First-principles data

Within PBEsol on HSE06 geometries, a Si dangling bond (backed by three Si) with added F (charge 0; 0.1 Å into the Si from the interface; nearest its centre are F at 0.8 Å, Si at 0.8 Å and Si at 2.7 Å) in a stack of SiO2-covered Si(001) (model #3) (remark: atoms' shifts narrowly missed their lab check; one small model of the interface) is found to have a mean initial-state Si 2p core-level shift (CLS) in binding energy due to the defect for 2 atoms at 4.2 Å from its centre of 0.03 eV, an initial-state Si 2p binding energy shift due to the defect, for a single atom 4.3 Å from the defect centre of 0.02 eV and an initial-state O 1s binding energy shift due to the defect, for a single atom 4.5 Å from the defect centre of -0.06 eV.